DFT-r2SCAN gives hexagonal B$_2$Ru$_3$Tm (P6/mmm, no. 191) a (ρλ)_max (worst transport axis) of 13.3 ×10⁻¹⁶ Ω m².
DFT-r2SCAN gives orthorhombic Ga$_4$Pd$_4$Zr$_3$ (Immm, no. 71) a (ρλ)_max (worst transport axis) of 53.8 ×10⁻¹⁶ Ω m².